DFT results

With optB86b-vdW on r²SCAN geometries, we obtain for Na_W in CW2 [P-31m] (element-rich limits at μi = μi(pure element) or where a vacancy formation energy reaches zero, other compounds neglected) (remark: not checked against measurements) a dissolution energy of Na from bulk Na (W-rich) of 1.83 eV and a dissolution energy of Na from bulk Na (C-rich) of 1.75 eV. With RPBE on r²SCAN geometries, we obtain for an additional titanium atom in the amorphous Ta4N5 matrix (relaxation started from the biggest holes in the network, averaged over sites) (remark: not checked against measurements; a learned potential made the glass; an estimate, as the glass settled further at some sites) a solution energy relative to bulk Ti of -1.16 eV. With PBEsol on r²SCAN geometries, we obtain for K_Ru in Al3Ru2 [I4/mmm] (remark: not checked against measurements; may not be converged with the cell's size) a dissolution energy of K with elemental bulk K and Ru as reference states of 6.37 eV. Calculations on Os_i in Pd2Si [P-62m] with PBEsol on r²SCAN geometries (remark: not checked against measurements; it pushes an atom of Pd off its site) yield a solution energy of Os relative to bulk Os of 2.09 eV. Calculations on Pd_W in CW [P-6m2] (element-rich limits at μi = μi(pure element) or where a vacancy formation energy reaches zero, other compounds neglected) with r²SCAN (remark: not checked against measurements) yield a dissolution energy of Pd from bulk Pd (W-rich) of 3.73 eV and a dissolution energy of Pd from bulk Pd (C-rich) of 3.27 eV. With PBEsol on rescaled r²SCAN geometries, we obtain for vacancy-trapped nitrogen in Ag [Fm-3m] (N coordinated by 5 Ag, vacancy formation energy included, N referenced to gas-phase N2) (remark: not checked against measurements; a site further from the vacancy may bind it more) a solution energy without ZPE correction of 3.73 eV and a solution energy including r2SCAN zero-point energy of 3.71 eV. Calculations on the bound S–vacancy pair, with the vacancy on the Ti site, in Si3Ti5 [P63/mcm] (S at V_Ti, lowest-energy of the inequivalent Ti sites, CN = 5 Ti, E_f of V_Ti included, μ_S from H2S releasing H2, μ_Ti from pure Ti) with PBEsol on rescaled r²SCAN geometries (remark: not checked against measurements; a site further from the vacancy may bind it more) yield a solution energy without ZPE correction of 0.39 eV and a solution energy including r2SCAN zero-point energy of 0.32 eV. With PBEsol on r²SCAN geometries, we obtain for Ni_Zr in CZr [Fm-3m] (remark: not checked against measurements) a dissolution energy of Ni with elemental bulk Ni and Zr as reference states of 6.09 eV. Calculations on Ti_W in W [Pm-3n] (energetically preferred site among the inequivalent ones) with optB86b-vdW on r²SCAN geometries (remark: not checked against measurements) yield a solution energy of Ti relative to bulk Ti of -0.46 eV. With DD-PBE0 on r²SCAN geometries, we obtain for one La interstitial in porous carbon-doped oxide (SiCOH) with a methyl-to-Si ratio of 2/3 (q = +1, midgap Fermi level, mean over the most stable site in each supercell) (remark: not checked against measurements; the glass is a bond-switching model) a solution energy relative to an isolated La atom of -5.05 eV. With RPBE on rescaled r²SCAN geometries, we obtain for I trapped at a vacancy of Ru in RuAl [Pm-3m] (I next to 7 Ru and 7 Al, one Al atom moved from its own site to a site of Ru, including the vacancy's formation, I taken from I2 gas, removed Ru referred to the pure element) (remark: not checked against measurements) a solution energy without ZPE correction of 4.17 eV and a solution energy including r2SCAN zero-point energy of 4.20 eV. Calculations on Pd_i in N3Nb4 [I4/mmm] with PBEsol on r²SCAN geometries (remark: not checked against measurements) yield a solution energy of Pd relative to bulk Pd of 3.90 eV. With HSE06 on r²SCAN geometries, we obtain for an additional nickel atom in the amorphous Hf2Si2O5N2 matrix (q = +3, midgap Fermi level, mean over the most stable site in each supercell) (remark: not checked against measurements; a learned potential made the glass; charge or spin leaves the guest in some cells) a solution energy relative to an isolated Ni atom of -0.83 eV. Calculations on Ag_i in NTa [P-62m] with PBEsol on r²SCAN geometries (remark: not checked against measurements; may not be converged with the cell's size; it pushes an atom of N off its site) yield a solution energy of Ag relative to bulk Ag of 9.87 eV. Calculations on interstitial Sb in amorphous SiBCN containing 8% H (q = +4, midgap Fermi level, mean over the most stable site in each supercell) with DD-PBE0 on r²SCAN geometries (remark: not checked against measurements; the glass is a bond-switching model; the guest binds to a flaw of the glass in some cells; the glass settled further in some cells) yield a solution energy relative to an isolated Sb atom of 2.80 eV. With DD-PBE0 on r²SCAN geometries, we obtain for a single Bi atom inserted into an amorphous SiN:H network with 20 at.% H (q = +1, midgap Fermi level, mean over the most stable site in each supercell) (remark: not checked against measurements; the glass is a bond-switching model; the guest binds to a flaw of the glass in some cells) a solution energy relative to an isolated Bi atom of 0.32 eV.